First-principles data

According to optB88-vdW, MoWO₄ (molybdenum tungsten oxide) (space group P4/mmm) (remark: doubtful: the cell and its end members may not have kept one structure) has an energy of mixing from MoO2 and WO2 in the Fm-3m structure of 41.20 meV/atom.